First-principles data

Q: What does BLYP give for La2ZnSn (space group Pmm2)?
A: The theoretical band gap is 0.00 eV.

Q: What does RS-DDH+SOC give for rhombohedral Mg5SSeTe3 (space group R3m, no. 160) (+1.6% strain along the [0001] axis, no transverse cell relaxation)?
A: The theoretical band gap is 2.61 eV.